DFT results

With r²SCAN, we obtain for InGa2AlBi2Sb2 [Fmm2] a crystallographic density Dx of 6.10 g/cm³, an E_hull (compound itself excluded from the hull) of 28 meV atom⁻¹, a crystal binding energy relative to isolated atoms of 2.78 eV per atom and a D(EF) of 0.01 per eV per atom.
With r²SCAN+rVV10, we obtain for Bi2In2Se5 [P-3m1] a crystallographic density Dx of 7.09 g/cm³, an E_hull (compound itself excluded from the hull) of 59 meV atom⁻¹, a crystal binding energy relative to isolated atoms of 3.14 eV per atom and a D(EF) of 0.16 per eV per atom.
With r²SCAN+rVV10, we obtain for W2SiTeSe5 [P2] a crystallographic density Dx of 6.28 g/cm³, an E_hull (compound itself excluded from the hull) of 59 meV atom⁻¹ and a crystal binding energy relative to isolated atoms of 4.63 eV per atom.
With r²SCAN, we obtain for BaLaCu2O6 [Fm-3m] a crystallographic density Dx of 7.08 g/cm³, an E_hull (compound itself excluded from the hull) of 99 meV atom⁻¹, a crystal binding energy relative to isolated atoms of 4.94 eV per atom and a D(EF) of 0.25 per eV per atom.
Calculations on Pb2Mn3O8 [P213] with r²SCAN yield a crystallographic density Dx of 6.78 g/cm³, an E_hull (compound itself excluded from the hull) of 90 meV atom⁻¹ and a crystal binding energy relative to isolated atoms of 4.66 eV per atom.
Calculations on MgZnTe3 [Pnma] with r²SCAN+rVV10 yield a crystallographic density Dx of 5.47 g/cm³, an E_hull (compound itself excluded from the hull) of 41 meV atom⁻¹ and a crystal binding energy relative to isolated atoms of 2.80 eV per atom.
Calculations on Ca6ZrO8 [Fm-3m] with r²SCAN yield a crystallographic density Dx of 3.51 g/cm³, an E_hull (compound itself excluded from the hull) of 16 meV atom⁻¹ and a crystal binding energy relative to isolated atoms of 6.06 eV per atom.
Calculations on SiC [R-3m] with r²SCAN yield a crystallographic density Dx of 1.82 g/cm³, an E_hull (compound itself excluded from the hull) of 849 meV atom⁻¹ and a crystal binding energy relative to isolated atoms of 5.59 eV per atom. When SiC (4H, P63mc) is measured, the density is 3.2 g/cm³. When SiC (phase not stated) is measured, the cohesive energy is 1227 kJ/mol (0 K).